Simulation summary

[PET-MAD-S 1.6+D3(BJ) (machine-learned potential)] ordered InTe0.25Se0.5S0.25 (space group #8), biaxially strained by -4.5% in the (100) plane (remark: without LO-TO splitting): highest zone-center phonon frequency = 298 cm-1